Simulation summary

[HISS+SOC] W3Si2 [P4/mbm]: electronic density of states near the Fermi level (within about 0.2 eV) = 0.338 states/eV per atom
[r²SCAN] Mn-Fe-Pd compound Mn₂FePd₆ [Fmmm, #69], +1.5% shear deformation between [100] and [010] (remark: not the ground state): electronic density of states near the Fermi level (within about 0.2 eV) = 0.479 states/eV per atom, DOS spin polarization near EF = -47.77 %, maximum site-projected spin moment = 4.007 μB
[MS-B86bl] La₄Ge₂SSe [Cmmm, #65], under an applied pressure of 0.5 GPa: electronic density of states near the Fermi level (within about 0.2 eV) = 0.259 states/eV per atom
[OFR2] Ta2Ni3 [P4/nmm]: electronic density of states near the Fermi level (within about 0.2 eV) = 0.476 states/eV per atom
[optPBE-vdW] Mg2CoCuO6 [R3], on the lattice of Mg2IrCuO6: electronic density of states near the Fermi level (within about 0.2 eV) = 0.765 states/eV per atom, DOS spin polarization near EF = -13.61 %, maximum site-projected spin moment = 1.177 μB
[LDA] HfNbCPb [P3̄m1, #164]: electronic density of states near the Fermi level (within about 0.2 eV) = 0.412 states/eV per atom
[LDA] ordered In₀.₇₅Ga₀.₂₅Bi [R3̄m, #166]: electronic density of states near the Fermi level (within about 0.2 eV) = 0.657 states/eV per atom
[rSCAN] 2H-niobium disulphide, +1.5% [11̄00] uniaxial strain, lateral dimensions fixed: electronic density of states near the Fermi level (within about 0.2 eV) = 0.917 states/eV per atom
[PBEsol] Cu-Al compound Cu₃Al₅ [Pmmm, #47]: electronic density of states near the Fermi level (within about 0.2 eV) = 0.339 states/eV per atom
[PBEsol] ordered Ta₀.₂Nb₀.₈Ru [P2/m, #10]: electronic density of states near the Fermi level (within about 0.2 eV) = 0.661 states/eV per atom
[r2SCAN-L] A15 V₃Sn, -1% equibiaxial strain in (111) (remark: doubtful: the average over energy may be far from the value at the Fermi level itself, and can even change the other way): electronic density of states near the Fermi level (within about 0.2 eV) = 1.498 states/eV per atom
[PBEsol] Co-Au compound CoAu₇ [Fm3̄m, #225] (remark: not the ground state; doubtful): electronic density of states near the Fermi level (within about 0.2 eV) = 0.822 states/eV per atom